Calculated properties

The reaction HfCl4 → HfCl3* + Cl* at a full inhibitor layer of thiophene (bound by thiophene → C4H3S* + ½ H2; 4.7 per nm²) on bare Cu(111) (1.48 nm² cell, gas at 10 Pa) was studied in transition-state theory on r2SCAN+rVV10 (remark: not checked against measurements; the inhibitors move aside, over an unknown barrier; the product can fall back, so it assumes a further step that takes 1 s; with estimated vibrations), where its log10 of the net rate per site in s⁻¹, ignoring competing reactions (150 °C) equals -20.1, its log10 of the net rate per site in s⁻¹, ignoring competing reactions (250 °C) equals -18.6 and its log10 of the net rate per site in s⁻¹, ignoring competing reactions (350 °C) equals -17.5.
The reaction Mo(cht)(CO)3 → Mo(cht)(CO)2* + CO* (Mo(cht)(CO)3 = tricarbonyl(cycloheptatriene)molybdenum) at a full inhibitor layer of ethanol (bound by EtOH → C2H5O* + ½ H2; 6.7 per nm²), less one molecule per cell, on W(110) (clean surface) (1.48 nm² cell) was studied in optB88-vdW//r2SCAN+rVV10 (remark: not checked against measurements; the reference layer relaxed to a lower form), where its reaction energy (from the separated reactants to the adsorbed products) equals -0.58 eV.
The reaction SiC4H10* + SiC4H9* + H* → Si2C4H11* + C4H9* at a full inhibitor layer of butylsilane (bound by SiH3(nBu) → SiC4H10* + H2; 6.3 per nm²) on Ru(0001) (clean surface) (1.57 nm² cell) was studied in RPBE//r2SCAN+rVV10 (remark: r2SCAN+rVV10 missed its lab check on layers' densities and losses), where its activation barrier equals 2.69 eV.
The reaction [C2H6N]* + Mo(cht)(CO)3 → [C2H6N]Mo(cht)(CO)2* + CO (Mo(cht)(CO)3 = tricarbonyl(cycloheptatriene)molybdenum) at a full inhibitor layer of bis(dimethylamino)dimethylsilane (bound by SiMe2(NMe2)2 → SiC4H12N* + C2H6N*; 1.1 per nm²), less one molecule per cell, on clean TiN(100) surface (1.78 nm² cell) was studied in r2SCAN+rVV10 (remark: not checked against measurements; a spectator ligand has slipped on or left its metal; an unconfirmed saddle; other bonds change too), where its transition-state energy (relative to the separated reactants) equals 0.77 eV and its activation barrier (from the adsorbed state) equals 2.94 eV.
The reaction CoCp(CO)2 → Co(CO)2* + C5H5* (CoCp(CO)2 = dicarbonyl(cyclopentadienyl)cobalt) on a-HfO$_{2}$ with an OH site density of 6.7 sites/nm² (1.19 nm² cell) was studied in rev-vdW-DF2//r2SCAN+rVV10 (remark: not checked against measurements; one patch of a glass that a learned potential made), where its reaction energy (from the separated reactants to the adsorbed products) equals 0.76 eV.
Dicobalt hexacarbonyl tert-butylacetylene adsorbed on a full inhibitor layer of (dimethylamino)trimethylsilane (bound by SiMe3(NMe2) + H* → SiC3H9* + C2H7N; 0.7 per nm²) on model SiOCH: methylated a-SiO$_{2}$, 2.8 Si-CH$_{3}$ nm⁻², 1.4 OH nm⁻² (1.45 nm² cell) was studied in r2SCAN+rVV10 (remark: not checked against measurements; one patch of a glass that a learned potential made; the slab may have a lower form), where its molecular adsorption energy (negative if bound) equals -0.82 eV.
Within transition-state theory on optB88-vdW//r2SCAN+rVV10, the reaction Ru(EtCp)2 → C14H17Ru* + H* (by C-H scission; Ru(EtCp)2 = bis(ethylcyclopentadienyl)ruthenium) at a full inhibitor layer of pyridine (bound by pyridine → C5H4N* + H*; 2.0 per nm²), less one molecule per cell, on amorphous MoO3 with 4.1 OH per nm² (a model of molybdenum's native oxide) (1.46 nm² cell, gas at 10 Pa) (remark: not checked against measurements; an unconfirmed saddle; its electronic state is in doubt; one patch of a glass that a learned potential made; with estimated vibrations) is found to have a log10 of the rate constant of the reaction from the adsorbed state in s⁻¹ (250 °C) of -8.7.
Within optB88-vdW//r2SCAN+rVV10, the reaction MoO2Cl2 → MoO2Cl* + Cl* at a full inhibitor layer of pinacolborane (bound by HBpin → BC6H12O2* + ½ H2; 2.6 per nm²) on Mo(110) (clean surface) (1.54 nm² cell) (remark: not checked against measurements; other bonds change too) is found to have a reaction energy (from the separated reactants to the adsorbed products) of -2.92 eV.
Within optB88-vdW//r2SCAN+rVV10, the reaction O-H* + MoCl5 → O-MoCl4* + HCl at a full inhibitor layer of ethanol (bound by EtOH + OH* → C2H5O* + H2O; 3.4 per nm²) on OH-terminated a-WO$_{3}$ (4.1 OH/nm²) as a model for tungsten native oxide (1.46 nm² cell) (remark: not checked against measurements; a surface atom is drawn up, over an unknown barrier; one patch of a glass that a learned potential made) is found to have a reaction energy (from the separated reactants to the separated products) of -0.21 eV.
Within r2SCAN+rVV10, the reaction Ge-H* + MoOCl4 → Ge-Cl* + MoHOCl3 on H-terminated Si$_{0.5}$Ge$_{0.5}$(100)-(2×1) (one H per dimer atom) (1.22 nm² cell) (remark: one random arrangement of the alloy) is found to have a length of the new Ge-Cl bond in the product of 2.19 Å.